r2SCAN+rVV10 predicts that In2 Pb1 Te3 Tl2 [I4cm] has a shear modulus of 17 GPa and a Young's modulus of 43 GPa. DFT (r2SCAN) predicts that Ba1 Ge1 Ra1 [F$\bar{4}$3m] has an energy of formation of -0.52 eV/atom. DFT (r2SCAN) gives Cu1 F8 Ni1 [C2/c] a shear modulus of 31 GPa and a Young's modulus of 77 GPa. DFT (r2SCAN) predicts that Ge1 Ir2 O6 [C2] (no spin) has an energy of formation of -0.99 eV/atom. DFT (r2SCAN) gives Co3 Pt4 Sb1 [I4/mmm] a net moment of 0.00 μB/atom. r2SCAN+U gives BiNiO3 [P-1] a bulk modulus of 126 GPa. hybrid DFT (HSE06) gives As2 La1 Mn2 Te2 Y1 [Pmm2] a theoretical least direct gap of 0.70 eV and a theoretical band gap with spin-orbit coupling of 0.54 eV. r2SCAN+rVV10 gives Au1 In1 O5 Pb1 [P$\bar{4}$c2] an energy of formation of -1.01 eV/atom. r2SCAN+rVV10 gives Cs1 Fe1 Se2 [C2/m] a theoretical band gap of 1.19 eV. hybrid DFT (HSE06) gives GaAlI4 [I41/a] a net moment of 0.00 μB/atom. diffusion Monte Carlo on cohesion (with LDA's fixed nodes, against r2SCAN) predicts that Ba6 F14 Mg1 [R$\bar{3}$] has a correction by diffusion Monte Carlo to the cohesive energy of -0.06 eV per atom. DFT (r2SCAN) gives Al2 Co4 Ge2 Sr1 [P4/mmm] a volume of 14.8 Å³/atom. DFT (r2SCAN) gives Ta2N [P-3m1] a net moment of 0.00 μB/atom. DFT (r2SCAN) gives Ca3RhBi3 [P21/m] an energy of formation of -0.79 eV/atom. Experiment gives Cu1 O1 Se1 Y1 (P4/nmm) an optical gap of 2.58 eV (polycrystal, bulk). hybrid DFT (HSE06) predicts that Cu1 O1 Se1 Y1 [P4/nmm] has a theoretical least direct gap of 2.43 eV. DFT (r2SCAN) predicts that B1 Ga1 [C2/m] has a density of 4.75 g/cm³, an energy above competing phases of 163 meV/atom, a cohesive energy of 4.35 eV/atom and a states at Fermi level of 0.18 per eV per atom.